{"formula": "MnCo4", "sg": "I4/m", "case": "(101) slab, thickness t = 8.7 Å", "xc": "optPBE-vdW", "remark": "doubtful: it includes the strain energy of another functional's geometry", "surface energy [J/m2]": 2.6}
{"formula": "RhCoZnSn", "sg": "F-43m", "case": "(110) surface, 4.3 Å film", "xc": "r2SCAN", "remark": "doubtful: it includes the strain energy of another functional's geometry", "surface energy [J/m2]": 1.2}